Computed values

Q: What does rev-vdW-DF2 on r²SCAN+rVV10 geometries give for the reaction Te-O + NH3 → Te-NH2 + H-O of one molecule with one Te-O bond in a-TeO2 (at one 2.03 Å bond picked as typical, with the attacked Te bonded to 4 O, and the leaving O to 2 Te at an angle of 123° to the bond) (remark: not checked against measurements; a learned potential made the glass; other bonds change too)?
A: The energy of the molecule beside the bond before it reacts (relative to the free gas and the empty glass) is -0.21 eV.